Computed values

Crystal  Case  Functional  Remark  Result
clean GaAs(001)-(2×4)β2  reaction H2S(g) → SH* + H* (dissociative adsorption) at the two atoms of one dimer (bare As and bare As), the dimer is a top one, 2.55 nm² cell  transition-state theory on rev-vdW-DF2//r2SCAN+rVV10  r2SCAN+rVV10 missed its lab check on barriers; the saddle may be that of another motion  log₁₀ of the rate of crossing the barrier from the gas, per free site, in s⁻¹, at p = 1 Torr and T = 400 °C -2.3; log₁₀ of the rate of crossing the barrier from the gas, per free site, in s⁻¹, at p = 1 Torr and T = 550 °C -1.5; log₁₀ of the rate of crossing the barrier from the gas, per free site, in s⁻¹, at p = 1 Torr and T = 700 °C -0.9; base-10 logarithm of the rate constant (s⁻¹) at 400 °C, with an intermediate as the initial state 2.1; base-10 logarithm of the rate constant (s⁻¹) at 550 °C, with an intermediate as the initial state 4.0; base-10 logarithm of the rate constant (s⁻¹) at 700 °C, with an intermediate as the initial state 5.2
HfO$_2$, tetragonal, S.G. P42/nmc, 6.25% of cation sites occupied by Si  clamped to the polar phase's (001) plane at -1% biaxial strain, in its own lowest orientation, one quasi-random Hf30Si2O64 cell  r2SCAN+rVV10  not checked against measurements; the tetragonal cell is distorted, and is tetragonal only on average  ε$_∞$ (mean) 4.63